Task: estimate the r²SCAN+rVV10 result for the reaction Ge-Se + NH3 → Ge-NH2 + H-Se of one molecule with one Ge-Se bond in amorphous GeSe (at one 2.4 Å bond picked as typical, with the attacked Ge bonded to 2 Se and 2 Ge, and the leaving Se to 2 Ge at an angle of 94° to the bond, with the molecule beside it, before it reacts) (remark: a learned potential made the glass; other bonds change too).
Answer: Bader effective charge of the Ge being attacked 0.51 e, Bader charge on the leaving Se atom -0.63 e, Bader charge on the N atom of the molecule -1.22 e and transferred-H Bader charge 0.39 e

Q: What does r²SCAN+rVV10 give for the reaction Ge-Se + H2S → Ge-SH + H-Se of one molecule with one Ge-Se bond in GeSe2 in non-crystalline form (at one 2.38 Å bond picked for a low product, with the attacked Ge bonded to 4 Se, and the leaving Se to 2 Ge at an angle of 81° to the bond, before the molecule comes) (remark: a learned potential made the glass)?
A: The Bader effective charge of the Ge being attacked is 0.98 e and the Bader charge on the leaving Se atom is -0.49 e.